Simulation summary

| crystal | symmetry | functional | remark | ΔE vs. BCC [meV atom⁻¹] |
|---|---|---|---|---|
| Nb | Fd-3m, #227 | LDA (VWN) | doubtful: it includes the strain energy of another functional's geometry | 192.8 |
| Mo | Fm-3m, #225 | EAM (force field) | - | 153.9 |
| hcp Cr | - | RPA@r²SCAN | - | 423.6 |